N-covered Mo(110) at a coverage of 7.2 N atoms/nm², starting from the clean surface, in-plane supercell area: 0.84 nm2; r2SCAN+rVV10 (remark: from a provisional projection); initial mean ICOHP of intact Mo–Mo backbonds, surface Mo later bonded to 2 added N: -2.27 eV; average back-bond ICOHP to Mo after surface modification (unbroken bonds, surface Mo with 2 added N): -1.69 eV